Calculated properties

crystal; space group; case; functional; average DOS within approximately ±0.2 eV of the Fermi level [states/eV per atom]
(001) orthorhombic InCaSrN surface; No. 63; 14.8 Å slab; r2SCAN+SOC; 0.332